Crystal, Space group, Case, Functional, Remark, Total magnetic moment per atom [μ_B/atom], observed
RuCo5Cu2 intermetallic, Immm, -, DFT (PBEsol), -, 1.03, -
HfCo2Sn intermetallic, P4_2/mmc, -, DFT (PBEsol), doubtful, 0.30, "HfCo2Sn (Heusler, Fm-3m): saturation moment per atom = 0.393 μB"
Y2CoNi4Sn3 intermetallic, P-4m2, -, mBEEF, doubtful, 0.29, -
Gd2CN2O2, P-3m1, at the lattice parameters of Ho2CN2O2, SCAN0, -, 2.00, -
VAu2 intermetallic, Cmcm, "[100] axis strained by -4.5%, remaining dimensions unchanged", r2SCAN meta-GGA, -, 0.00, -
Co3Pt2Cu intermetallic, C2/m, ε_biax = -1.5% in the (001) plane, r2SCAN meta-GGA, -, 1.05, -
CaFeTeO6, P312, spin-parallel state, PBEsol+SOC, -, 0.22, -
RuTiTaO6, P42nm, -0.5% biaxial strain in the (001) plane, DFT (PBEsol), -, 0.11, -
NiSeO3, Pnma, ε_biax = -1.5% in the (001) plane, r²SCAN+rVV10, not the ground state, 0.40, -
RbFeO6I, P312, under an applied pressure of 10 GPa, SCAN, -, 0.22, -
MoAu4 intermetallic, C2/m, ε_biax = +1% in the (010) plane, rMS-RPBEl, -, 0.00, -
VSn2SSe5, P3m1, at the lattice parameters of TaSn2SSe5, DFT-LDA, -, 0.12, -
LiOsBr6, R-3m, at 1 GPa, HSE06 hybrid DFT, -, 0.38, -
Ca4RuO6 (calcium ruthenium oxide), R-3c, uniaxially strained by -1.6% along [0001], HSE06 hybrid DFT, -, 0.18, -
Mn3Sn2Se2 (manganese tin selenide), R-3m, -, DFT (PBEsol), -, 0.75, -
Ta2VSnSe8 (tantalum vanadium tin selenide), P3m1, uniaxially strained by -2% along [11-20], HSE06 hybrid DFT, -, 0.12, -